DFT results

Within HSE, an N dangling bond (backed by three Ga) with S in place of the N near the interface of SiO2 on the polar faces of GaN (N-face GaN(000-1)/SiO2, interface no. 2, 1.0 Å on the GaN side) (remark: one site in one model; shallow levels aren't counted) is found to have a stable charge state across the GaN band gap of 0.00 e.

Within TASK, Si on Ga's site near the interface of Si3N4 on the polar faces of GaN (d = 5.9 Å from interface 1 into GaN, (0001) Ga-face of GaN abutting Si3N4, NN: 4 N) (remark: one site in one model; shallow levels aren't counted) is found to have a stable charge state across the GaN band gap of 1 e.

an O vacancy with added F near the interface of Al2O3 on GaN(0001) (a-Al2O3/GaN(0001) Ga-face, interface 1, 0.8 Å into the a-Al2O3) was studied in HISS (remark: one site in one model; shallow levels aren't counted), where its stable charge state across the GaN band gap equals 1 e.